Computed values

## amorphous oxide with a metal composition of In:Ga:Zn = 3:2:1, 24 Ga atoms, quenched, defect-free, sample ID 6
HSE06 on r²SCAN geometries results
remark: such values missed their lab check; a learned potential made the glass
mean absolute ⁷¹Ga quadrupolar coupling constant C_Q over all sites: 16.6 MHz
site-averaged magnitude of the ⁷¹Ga NMR quadrupolar coupling C_Q (18 sites with 4 O in the first coordination shell): 16.6 MHz
site-averaged magnitude of the ⁷¹Ga NMR quadrupolar coupling C_Q (5 sites with 5 O in the first coordination shell): 14.6 MHz